V2Pt2S3Se5 in Cm | r²SCAN+rVV10 | maximum site-projected spin moment: 1.185 μ_B
Ga16BiSe15 in P3m1, #156 | r²SCAN+D3(BJ)-ATM (remark: doubtful) | maximum site-projected spin moment: 0.093 μ_B
Na3Ca2TaO6 in Fddd, Cl substituting for O (site 1 of 2), 1 in 12 | DFT-LDA (remark: doubtful: differences from other cells or methods may come from unequal k-meshes, smearings or other settings) | maximum site-projected spin moment: 0.494 μ_B
NiAsO4 in I41md | WC | maximum site-projected spin moment: 0.812 μ_B